First-principles data

Task: estimate the HSE06 result for interstitial C near the interface of SiO2 on the polar faces of 4H-SiC (6.1 Å into the 4H-SiC from interface 2, the C face, (000-1), of 4H-SiC against SiO2, bonded to 1 C + 2 Si at charge +2, bonded to 4 Si at charge -2) (remark: one site in one model; this method missed its lab check; includes rebonding).
Answer: vertical transition level for charge +1 to 0 above the VBM of 4H-SiC 2.11 eV, Franck-Condon relaxation energy in charge state 0 after the vertical transition from +1 0.59 eV, vertical transition level for charge 0 to +1 above the VBM of 4H-SiC 1.06 eV, Franck-Condon relaxation energy in charge state +1 after the vertical transition from 0 0.47 eV and configuration coordinate displacement ΔQ for the +1/0 transition 5.7 amu^½ Å